DFT results

PET-MAD-S 1.6 (machine-learned potential) gives BaAgCl6 in R-3m, No. 166 a lowest zone-center optical phonon frequency (negative if imaginary) of 43.37 1/cm. hybrid DFT (HSE06) predicts that MgAgCu2 in I-4m2, No. 119 has a theoretical electronic band gap of 0.0 eV. r²SCAN+rVV10 predicts that Ti3GaB4 in Pmmm, No. 47 has a density of states within about 0.2 eV of the Fermi energy of 0.319 states/eV per atom. DFT-PBEsol predicts that B2 CoSi has a volume of 10 Å3/atom. hybrid DFT (HSE06) gives YOsGe3 in I4mm, No. 107 (remark: without LO-TO splitting) a highest optical phonon frequency at Γ of 297 1/cm. PET-MAD-S 1.6 (machine-learned potential) gives Zr2InAl in P4/mmm (-1% biaxial strain in the (100) plane) a lowest zone-center optical phonon frequency (negative if imaginary) of 103.9 1/cm. MACE-MPA-0 (machine-learned potential) predicts that NbW3 in P4/mmm, No. 123 has a heat of formation of -0.1 eV per atom. MACE-MPA-0 (machine-learned potential) predicts that MgCdZn5Se7 in R3m, No. 160 has a B0 of 52 GPa. hybrid DFT (HSE06) gives cubic Hf3N4 in I-43d, No. 220 (uniaxial [110] strain of +1.5%) (remark: without LO-TO splitting) a highest optical phonon frequency at Γ of 706 1/cm. PBEsol+DMFT gives B2 TiRu in Pm-3m a largest paramagnetic-state d-shell local moment at long times of 0.022 Bohr magnetons, a largest equal-time local magnetic moment of any d shell of 1.556 Bohr magnetons and a mass enhancement factor of 1.115. EAM (force field) predicts that L12 PtPd3 in Pm-3m (-2% biaxial strain in the (001) plane) has a lowest zone-center optical phonon frequency (negative if imaginary) of 111.4 1/cm. SOGGA11-X predicts that K6OTe2 in P-3m1, No. 164 has a theoretical electronic band gap of 4.1 eV. RPA@r²SCAN predicts that NaAlTe2 in R-3m, No. 166 has a heat of formation of -0.8 eV per atom. DFT-PBEsol predicts that W2MoAl in Ama2 has a heat of formation of -0.1 eV per atom. hybrid DFT (HSE06) gives W2V2CN3 in Pm, No. 6 a density of states within about 0.2 eV of the Fermi energy of 0.205 states/eV per atom. MACE-MPA-0+D3(BJ) (machine-learned potential) gives In2AlGaP3As in Cm (+1% biaxial strain in the (010) plane, other dimensions held) an energy difference ΔE with respect to the unstrained lattice of 2.761 meV/atom and a mean biaxial stress (tension positive) of 1.827 GPa.